Computed values

According to DFT (r2SCAN), Li$_{\mathrm{Hf}}$ in baddeleyite-type HfO$_{2}$ (q = -3) (remark: such values missed their lab check, which had only other elements; the frozen core may make Hf's shifts 10 to 20% too large) has a Hf 4f XPS binding energy shift from the pristine host (initial-state approximation, one atom 3.0 Å away from the defect center) of -0.86 eV, a Hf 4f binding-energy shift from the defect-free crystal in the initial-state approximation (average of 2 atoms 3.4 Å from the defect center) of -0.80 eV and a Hf 4f binding-energy shift from the defect-free crystal in the initial-state approximation (average of 3 atoms 3.5 Å from the defect center) of -0.68 eV.